With PET-OMAD-S (machine-learned potential), we obtain for a neutral vacant W site in Ta5WAl2C4 [P-3m1] (48-atom supercell, referenced to the pure elements) a formation enthalpy of 1.79 eV. Calculations on a neutral vacant Cd site (site 4 of 4) in ordered Cd0.5Zn0.5Te [P1] (32-atom supercell, referenced to the pure elements) with DFT-PBEsol yield a formation enthalpy of 2.33 eV. With DFT-r2SCAN, we obtain for a neutral vacant Ga site in GaTaO4 (gallium tantalate) [Pnc2] (24-atom supercell, referenced to the pure elements) a formation enthalpy of 9.82 eV. Calculations on a neutral Pd-on-Nb antisite defect in Nb2Pd9Bi [P4/mmm] (24-atom supercell, referenced to the pure elements) with DFT-r2SCAN yield a formation enthalpy of 0.45 eV. Calculations on a neutral Pd-on-Mg antisite defect (site 1 of 3) in Mg2Pd3Sb [P-3m1] (36-atom supercell, referenced to the pure elements) with DFT-r2SCAN yield a formation enthalpy of 0.95 eV. With r²SCAN+SOC, we obtain for a neutral Hf-on-Zr antisite defect (site 2 of 3) in ordered Hf0.25Zr0.75 [Pmm2] (Zr-rich limit, 32-atom supercell) (remark: doubtful: it includes the strain energy of another functional's geometry) a formation enthalpy of -0.01 eV. With PET-MAD-S 1.6 (machine-learned potential), we obtain for a neutral Mg-on-In antisite defect in Mg4Pd3In [P4/mmm] (32-atom supercell, referenced to the pure elements) a formation enthalpy of 0.33 eV. Calculations on a neutral Ga vacancy (next to 2 N and 2 P) in Ga3NP2 [Imm2] (30-atom cell, from the pure elements) with DFT (LDA) (remark: doubtful: it includes the strain energy of another functional's geometry) yield a formation enthalpy of 3.88 eV. With DFT-r2SCAN, we obtain for a neutral Cr-on-Ti antisite defect (site 4 of 4) in Ti4Cr2C3N3 [P3m1] (48-atom supercell, referenced to the pure elements) a formation enthalpy of 2.64 eV. Calculations on a neutral Rh-on-Ge antisite defect (3-fold site) in Ca3Pt2Rh2Ge4 [Immm] (33-atom supercell, referenced to the pure elements) with PET-MAD-S 1.6 (machine-learned potential) yield a formation enthalpy of 0.98 eV. Calculations on a neutral Bi-on-Se antisite defect (next to 6 Sb) in BiSb5Se3Te6 [P3m1] (45-atom supercell, referenced to the pure elements) with rev-vdW-DF2 yield a formation enthalpy of 1.57 eV. With LDA+SOC, we obtain for a neutral vacant Sb site (5-fold site) in Hf2SnSb3 [P-4m2] (24-atom supercell, referenced to the pure elements) (remark: doubtful: it includes the strain energy of another functional's geometry) a formation enthalpy of 2.98 eV. With SevenNet-0 (machine-learned potential), we obtain for a neutral vacant Si site in CuGaSiSe4 [I-4] (35-atom supercell, referenced to the pure elements) a formation enthalpy of 2.00 eV. Calculations on a neutral Mo-on-vanadium antisite defect (next to 4 Mo, 4 Pd and 6 V) in V3Mo2Pd [P4/mmm] (24-atom supercell, referenced to the pure elements) with DFT-HSE06 (remark: doubtful: it includes the strain energy of another functional's geometry) yield a formation enthalpy of 0.58 eV. With AM05, we obtain for the neutral H interstitial in Al3PAs2 [I-4m2] (30-atom supercell, referenced to the pure elements) (remark: doubtful: it includes the strain energy of another functional's geometry) a formation enthalpy of 1.87 eV. With SevenNet-l3i5 (machine-learned potential), we obtain for a neutral vacant Nb site in NbRhNi4 [F-43m] (24-atom supercell, referenced to the pure elements) a formation enthalpy of 3.64 eV.